Calculated properties

We ran r²SCAN+U on Tl$_{3}$Cd$_{2}$MnF$_{9}$ in P-3m1, No. 164 and found that its net moment is 0.00 μB per atom.

We ran DFT-r2SCAN on Tm6Mn23 in Fm-3m and found that its volume is 17.2 Å³ per atom.

We ran DFT-r2SCAN on Cs$_{2}$Hg$_{3}$CdF$_{12}$ in R-3m, No. 166 and found that its nearest neighbours (Hg–F) is 2.15 Å, its nearest neighbours (Cd–F) is 2.19 Å and its nearest neighbours (Cs–F) is 3.13 Å.

When NaIn(IO3)4 in P21/c is calculated with r²SCAN+rVV10, the nearest neighbours (I–O) is 1.79 Å, the nearest neighbours (In–O) is 2.13 Å and the nearest neighbours (Na–O) is 2.24 Å.

When TlReF$_{6}$ in C2/m, No. 12 is calculated with DFT-r2SCAN, the electron density of states mass is 11 m_e, the effective density of conduction states at 300 K is 9.1e+20 per cm³, the distance to the next conduction band of its spin is 3.50 eV, the distance to the conduction bottom of the other spin is 0.83 eV, the hole mass is 5.6 m_e and the hole density of states mass is 7.3 m_e.

When BaCoN$_{3}$ in Cmcm, No. 63 is calculated with DFT-r2SCAN, the plasma frequency is 2.00 eV, the rms Fermi velocity is 3.52 ×10⁵ m/s, the resistivity times mean free path is 46.6 ×10⁻¹⁶ Ω m², the lowest plasma frequency is 0.21 eV, the highest plasma frequency is 2.53 eV and the resistivity times mean free path along best axis is 28.1 ×10⁻¹⁶ Ω m².

When In$_{3}$Ga$_{2}$F$_{9}$ in R-3c, No. 167 is calculated with DFT-HSE06, the calculated band gap is 4.23 eV.

When La$_{2}$Pt$_{2}$Bi in P4/mbm, No. 127 is calculated with r²SCAN+rVV10, the states at the Fermi level per eV per atom of its element (La 5d) is 0.54, the states at the Fermi level per eV per atom of its element (La 4f) is 0.071, the states at the Fermi level per eV per atom of its element (Pt 5d) is 0.16, the states at the Fermi level per eV per atom of its element (Bi 6s) is 0.024 and the states at the Fermi level per eV per atom of its element (Bi 6p) is 0.55.

When CsRbAgP in P2$_{1}$/m, No. 11 is calculated with r²SCAN+rVV10, the energy of formation is -0.42 eV per atom.

When LiAgMoCl6 in P-31c is calculated with r²SCAN+U, the energy of formation is -1.19 eV per atom.

We ran r²SCAN shifted to the HSE06 gap on K$_{2}$YPuO$_{4}$ in P2/m, No. 10 and found that its calculated onset above band gap is 0.03 eV, its onset of direct absorption at 10 per μm is 3.32 eV, its direct absorption at 589 nm is 0.00 per μm and its efficiency of an ideal solar cell 0.5 μm thick by direct absorption is 8.4 %.

When Zr$_{5}$Ge$_{4}$ in P6$_{3}$/mcm, No. 193 is calculated with DFT-r2SCAN, the interband ε2 (0.5 eV) is 39, the interband ε2 (0.75 eV) is 26, the interband ε2 (1 eV) is 26, the interband ε2 (1.25 eV) is 22, the interband ε2 (1.5 eV) is 20 and the interband ε2 (2 eV) is 22.

When Zr4AsN2S in P-6m2 is calculated with DFT-r2SCAN, the plasma frequency is 4.30 eV, the rms Fermi velocity is 5.04 ×10⁵ m/s, the resistivity times mean free path is 15.1 ×10⁻¹⁶ Ω m², the lowest plasma frequency is 3.35 eV, the highest plasma frequency is 4.71 eV and the resistivity times mean free path along best axis is 12.5 ×10⁻¹⁶ Ω m².

When Sc$_{2}$Sn$_{5}$ in Pmmn, No. 59 is calculated with DFT-r2SCAN, the interband ε2 (3 eV) is 17 and the interband ε2 (5 eV) is 8.2.

We ran r²SCAN+U+rVV10 on CsCdVBr$_{6}$ in C2, No. 5 and found that its field gradient Vzz (Cs) is -6.01 ×10²¹ V/m², its field gradient's asymmetry (Cs) is 0.02, its quadrupole coupling size (Cs) is 0.499 MHz, its highest NQR line (Cs) is 0.107 MHz, its field gradient Vzz (Cd) is 1.32 ×10²¹ V/m² and its field gradient's asymmetry (Cd) is 0.82.

When K3AgF7 in Cm is calculated with DFT-r2SCAN, the mean Bader basin volume (K) is 19.8 Å³, the mean Bader basin volume (Ag) is 11.1 Å³ and the mean Bader basin volume (F) is 15.8 Å³.

We ran DFT-r2SCAN on Cu14ZnSi in Amm2 and found that its resistivity times mean free path along worst axis is 10.8 ×10⁻¹⁶ Ω m².

When BaZrAs$_{2}$ in R-3m, No. 166 is calculated with r²SCAN+rVV10, the volume is 26.7 Å³ per atom.

When Ba$_{7}$CoV$_{6}$O$_{21}$Cl$_{4}$ in Cmcm, No. 63 is calculated with r²SCAN+U, the effective density of valence states at 300 K is 4.9e+20 per cm³, the distance to the next valence band of its spin is 0.00 eV and the distance to the valence top of the other spin is 0.12 eV.

When C$_{14}$H$_{18}$N$_{4}$O$_{4}$ in P2$_{1}$/c, No. 14 is calculated with r²SCAN+rVV10, the electrons per atom (filled shells, N 2p) is 3.8 and the band centre from the valence band top (filled shells, N 2p) is -5.23 eV.

We ran DFT-r2SCAN on WMo2Al in P42/mmc and found that its elastic constant (C11) is 473 GPa, its elastic constant (C12) is 140 GPa, its elastic constant (C13) is 124 GPa, its elastic constant (C33) is 496 GPa, its elastic constant (C44) is 114 GPa and its elastic constant (C66) is 122 GPa.

When CrNi$_{4}$Ru in C2/m, No. 12 is calculated with DFT-r2SCAN, the electrons per atom (filled shells, Cr 3d) is 5.1, the band centre from the Fermi level (filled shells, Cr 3d) is -2.49 eV, the electrons per atom (filled shells, Ni 3d) is 8.8, the band centre from the Fermi level (filled shells, Ni 3d) is -2.19 eV, the electrons per atom (filled shells, Ru 4d) is 7.4 and the band centre from the Fermi level (filled shells, Ru 4d) is -3.46 eV.

When RhPd2Cu in P4/mmm is calculated with DFT-r2SCAN, the interband ε2 (0.5 eV) is 83, the interband ε2 (0.75 eV) is 76, the interband ε2 (1 eV) is 59, the interband ε2 (1.25 eV) is 44, the interband ε2 (1.5 eV) is 34 and the interband ε2 (2 eV) is 22.

When RaLaBr$_{4}$ in C2/c, No. 15 is calculated with r²SCAN+rVV10, the electrons per atom (filled shells, La 5d) is 1.8, the band centre from the Fermi level (filled shells, La 5d) is -3.99 eV, the electrons per atom (filled shells, La 4f) is 0.2, the band centre from the Fermi level (filled shells, La 4f) is -3.02 eV, the electrons per atom (filled shells, Br 4p) is 5.5 and the band centre from the Fermi level (filled shells, Br 4p) is -5.93 eV.

We ran r²SCAN+U on La5NiFe4O15 in C2/m and found that its site moments (Ni) is 1.47 μB.

We ran DFT-r2SCAN on Cr$_{2}$MnAl in P4mm, No. 99 and found that its mean Bader basin volume (Cr) is 13.5 Å³, its mean Bader basin volume (Mn) is 15.0 Å³ and its mean Bader basin volume (Al) is 11.4 Å³.

When CaSbS2F in P4/nmm is calculated with r²SCAN+rVV10, the mean Bader basin volume (Ca) is 12.3 Å³, the mean Bader basin volume (Sb) is 21.0 Å³, the mean Bader basin volume (S) is 27.6 Å³ and the mean Bader basin volume (F) is 12.5 Å³.

We ran r²SCAN+U on Nb$_{2}$MoO$_{6}$ in C2/m, No. 12 and found that its site moments (Mo) is 1.63 μB.

When Cs$_{3}$Sc$_{2}$ThTe$_{6}$ in C2/m, No. 12 is calculated with r²SCAN+rVV10, the mean Bader charge (Cs) is 0.73 e, the mean Bader charge (Sc) is 1.67 e, the mean Bader charge (Th) is 2.00 e and the mean Bader charge (Te) is -1.26 e.

When Ba$_{3}$Ag$_{2}$Au in Cmmm, No. 65 is calculated with DFT-r2SCAN, the elastic constant (C11) is 45.6 GPa, the elastic constant (C12) is 20.7 GPa, the elastic constant (C13) is 20.2 GPa, the elastic constant (C22) is 45.4 GPa, the elastic constant (C23) is 20.0 GPa and the elastic constant (C33) is 44.7 GPa.

When Ca$_{2}$Ir$_{3}$ZnGe$_{4}$ in P-4m2, No. 115 is calculated with DFT-r2SCAN, the absorption of a small sphere in water (400 to 700 nm) is 26 μm²/μm³ and the absorption of a small sphere in water (700 to 1350 nm) is 4.3 μm²/μm³.

When Co2AlGe in P4/mmm is calculated with DFT-r2SCAN, the interband ε2 (3 eV) is 10 and the interband ε2 (5 eV) is 11.